Simulation summary

Q: What does PBEsol (partly with r2SCAN force constants) + T-matrix and Boltzmann transport give for a Ca$_\text{Si}$ center in beta-carborundum (defect density 1e20 cm-3, +1 charge state, 3 unpaired spins, electron-phonon scattering not included) (remark: the same calculation in r2SCAN missed its lab check on dopants that give free carriers; leaves out scattering by the defect's spin or reorientation; may not be converged in the phonon mesh; from a small supercell, whose images affect the defect strongly)?
A: The κ$_{L}$ (300 K, defect mass perturbation only) is 407 W m-1 K-1.